Q: What does rSCAN give for In2GaAlS6 (space group P-6m2) (remark: doubtful: it includes the strain energy of another functional's geometry)?
A: The formation energy per atom is -0.81 eV atom⁻¹.